Computed values

crystal, case, method, remark, "P_min (q = +1, EF at VBM), lowest principal value of the elastic dipole tensor Pij (P > 0 for expansion) [eV]", "middle of the three eigenvalues of the elastic dipole P, charge state q = +1, Fermi level pinned at the VBM, P > 0 for expansion [eV]", "largest principal elastic dipole component, q = +1, Fermi level referenced to and set at the VBM (positive sign for lattice dilation) [eV]"
wurtzite beryllia, "interstitial bromine, minimum-energy geometry along the jump path", PBEsol, a rival form or path lies close; not checked against measurements, 27.9, 33.7, 44.2